Calculated properties

Calculations on a S-for-O substitution (S_O) in HfO₄Zr [Pc] (polar orthorhombic phase, Hf and Zr in alternate (001) planes, charge +3, spin 1/2, on the O site with 2 Hf and 1 Zr at a mean 2.11 Å, about C1 symmetry, nucleus: O with 2 Hf at 2.01 to 2.14 Å and 2 Zr at 2.23 to 2.33 Å, 4.15 Å from the atom with the most spin) with r2SCAN on HSE06 geometries (remark: this charge is never the stable one) yield a quadrupole coupling eQVzz/h of ¹⁷O of -1.46 MHz and a net spin on the atom (in its Voronoi cell) of 0.020 electrons. With r2SCAN on HSE06 geometries, we obtain for Ni on Zr's site in monoclinic ZrO2 [P21/c] (charge -2, spin 1, about C1 symmetry, nucleus: O with 2 Zr at 1.97 to 2.09 Å and 1 Ni at 1.98 Å, 1.98 Å from the atom with the most spin) a quadrupole coupling eQVzz/h of ¹⁷O of -1.08 MHz and a net spin on the atom (in its Voronoi cell) of 0.055 electrons. With r2SCAN on HSE06 geometries, we obtain for a Ta-for-Ti substitution (Ta_Ti) in rutile O₂Ti [P4₂/mnm] (charge 0, spin 1/2, about C2v symmetry, nucleus: O with 3 Ti at 1.86 to 2.03 Å, 2.03 Å from the atom with the most spin, mean of 2 alike, the lower in isotropic coupling's size of 2 such) (remark: the defect's images may have set the spin's place; the sign means little, as η is near 1) a quadrupole coupling eQVzz/h of ¹⁷O of 1.11 MHz. Calculations on a defect pair of a Ta-for-Hf substitution and a Lu-for-Hf substitution (Ta_Hf–Lu_Hf) in monoclinic HfO₂ (charge +1, spin 1/2, about C1 symmetry, nucleus: O with 3 Hf at 2.06 to 2.16 Å, 2.65 Å from the atom with the most spin) with PBEsol on HSE06 geometries (remark: the sign means little, as η is near 1) yield a quadrupole coupling eQVzz/h of ¹⁷O of -1.15 MHz. Calculations on a defect pair of interstitial O and a S-for-O substitution (Oᵢ–S_O) in alpha-quartz O₂Si (charge -1, spin 1/2, about C1 symmetry, nucleus: O with 2 Si at 1.59 to 1.77 Å, part of the defect, 2.4 Å from the atom with the most spin) with PBEsol on HSE06 geometries (remark: this charge is never the stable one; the sign means little, as η is near 1) yield a quadrupole coupling eQVzz/h of ¹⁷O of 4.16 MHz. With DFT-HSE06, we obtain for P on Si's site next to Ti on Hf's site in HfSiO4 [I41/amd] (charge 0, spin 1/2, about C2v symmetry, nucleus: O with 1 Si at 1.63 Å, 1 Ti at 2.09 Å and 1 Hf at 2.21 Å, 2.09 Å from the atom with the most spin, mean of 2 alike) (remark: the sign means little, as η is near 1) a quadrupole coupling eQVzz/h of ¹⁷O of -2.81 MHz and a field-gradient asymmetry η of 1. Calculations on Rh on Al's site in alpha-Al2O3 [R-3c] (charge +1, spin 1/2, about C1 symmetry, nucleus: O with 3 Al at 1.86 to 2.00 Å and 1 Rh at 1.95 Å, 1.95 Å from the atom with the most spin) with r2SCAN on HSE06 geometries yield a quadrupole coupling eQVzz/h of ¹⁷O of -4.74 MHz and a net spin on the atom (in its Voronoi cell) of 0.055 electrons. Calculations on B on Mg's site next to Na on Mg's site in MgO [Fm-3m] (charge +1, spin 1/2, about C1 symmetry, nucleus: O with 4 Mg at 2.02 to 2.15 Å and 1 Na at 2.27 Å, with the most spin) with r2SCAN on HSE06 geometries yield a quadrupole coupling eQVzz/h of ¹⁷O of -12.2 MHz and a net spin on the atom (in its Voronoi cell) of 0.647 electrons. Calculations on a defect pair of a Zr-for-Y substitution and an Al-for-Y substitution (Zr_Y–Al_Y) in cubic O₃Y₂ (charge 0, spin 1/2, on the Y site with 6 O at a mean 2.28 Å and the Y site with 6 O at a mean 2.28 Å, about C1 symmetry, nucleus: O with 4 Y at 2.23 to 2.29 Å, 2.27 Å from the atom with the most spin) with r2SCAN on HSE06 geometries yield a quadrupole coupling eQVzz/h of ¹⁷O of -0.85 MHz and a net spin on the atom (in its Voronoi cell) of 0.064 electrons. Calculations on S on O's site in α-quartz GeO2 [P3121] (charge +1, spin 1/2, about C1 symmetry, nucleus: O with 2 Ge at 1.72 to 1.77 Å, 3.09 Å from the atom with the most spin) with r2SCAN on HSE06 geometries (remark: a lower, rearranged state exists) yield a quadrupole coupling eQVzz/h of ¹⁷O of -7.70 MHz and a net spin on the atom (in its Voronoi cell) of 0.015 electrons.